CaBiO2I [Cmcm]; r²SCAN+rVV10; electron effective mass m* 0.61 m_e
Mg2AlIn3Te8 [C2]; r²SCAN; electron effective mass m* 0.18 m_e
TiMnPtAl [F-43m]; TASK; electron effective mass m* 0.89 m_e
Sn3GeSe4 [Cmc2_1]; r²SCAN+rVV10 (remark: doubtful); electron effective mass m* 0.25 m_e
NiV2F12 [P-1], 2D slab, 2 ML; r²SCAN (remark: doubtful); electron effective mass m* 8.39 m_e
Ba2MgF6 [I4/mmm]; r²SCAN+SOC; electron effective mass m* 0.68 m_e
SrZn2Sb2O8 [P-3]; GGA-PBEsol; electron effective mass m* 0.37 m_e
In3GaSe4 [Cm]; TASK; electron effective mass m* 0.18 m_e
Zn4SSeTe2 [I-42m]; GGA-PBEsol; electron effective mass m* 0.10 m_e
SrCaCdP2 [Cmc21]; r²SCAN; electron effective mass m* 0.38 m_e
HfTiSnS6 [Cm]; r²SCAN+rVV10; electron effective mass m* 0.69 m_e
RaSr2S3 [P-3m1]; r²SCAN; electron effective mass m* 0.44 m_e
Sc5As3Se3 [Pmm2]; r²SCAN; electron effective mass m* 1.39 m_e
beta-RbSiH3; r²SCAN; electron effective mass m* 0.70 m_e
CaMgZn2Se4 [Amm2]; GGA-PBEsol; electron effective mass m* 0.17 m_e
KMgSbBr6 [P312]; GGA-PBEsol (remark: doubtful); electron effective mass m* 1.00 m_e
ZrSn2S2Se4 [C2/m]; r²SCAN+D3(BJ); electron effective mass m* 0.85 m_e
Ag2HgBr4 [I-42m]; r²SCAN+SOC; electron effective mass m* 0.31 m_e
CsHSe [R3m]; sX-LDA; electron effective mass m* 0.33 m_e
Bi2SSeI2 [Pm], sheet, 1 layer; r²SCAN+rVV10; electron effective mass m* 0.28 m_e
InSbNb2O8 [C2]; GGA-PBEsol; electron effective mass m* 0.90 m_e
LiS [Fmmm]; BLYP; electron effective mass m* 0.59 m_e
Cs3IrH6 [Fm-3m]; TM; electron effective mass m* 0.53 m_e
Rb2PdBr3I [Amm2]; LAK; electron effective mass m* 0.73 m_e
Rb2TeBr3ClI2 [Cm]; r²SCAN (remark: doubtful); electron effective mass m* 0.57 m_e
Pb4AtI7 [Cm]; rVV10; electron effective mass m* 0.29 m_e
Hg2Mg4SSe5 [Cm]; GGA-PBEsol; electron effective mass m* 0.14 m_e
Ti4Pt4AlInSb2 [I-4]; r²SCAN (remark: doubtful); electron effective mass m* 0.71 m_e
Hf4Pt2NiPdGe4 [Cm]; r²SCAN (remark: doubtful); electron effective mass m* 1.06 m_e
CdNb2O6 [C2/m]; GGA-PBEsol; electron effective mass m* 1.42 m_e
half-Heusler ZrPdGe [F-43m]; mTASK; electron effective mass m* 0.70 m_e
ZrSnSe4 [Cmc2_1]; r²SCAN+D3(BJ) (remark: doubtful); electron effective mass m* 0.52 m_e